First-principles data

Calculations on monazite-type neodymium orthoarsenate with DFT (r2SCAN) yield a G of 53 GPa and an E of 139 GPa.

Calculations on monoclinic Pt2NiHf3 in C2/c with DFT (r2SCAN) yield a G of 55 GPa and an E of 150 GPa.

With DFT (r2SCAN), we obtain for LiZn2VMoO8 in R3 a G of 16 GPa and an E of 41 GPa.

With DFT (r2SCAN), we obtain for hexagonal CuScGe in P-62m a G of 75 GPa and an E of 185 GPa.